DFT results

compound; space group; theory; C11 [GPa]; C12 [GPa]; C44 [GPa]
cubic Cu2AuGa; Fm-3m; PET-OMat-S (machine-learned potential); 115.1; 123.3; 36.97